Calculated properties

## monolayer WSe2 channel with an a-B0.6Al0.4O1.5 dielectric
r2SCAN with hybrid band edges results
remark: a learned potential made the glass; this method failed its lab check
electron barrier: 2.21 eV
hole barrier: 4.847 eV

## S_Ge substitutional impurity at the NiGe(001)∥Ge(001) interface, at a coverage of 1.03 × 10¹⁴ atoms cm⁻²
r²SCAN results
remark: the Fermi level reaches a band edge; an idealized interface; this method failed its lab check
electron barrier: 0.39 eV
hole barrier: -0.04 eV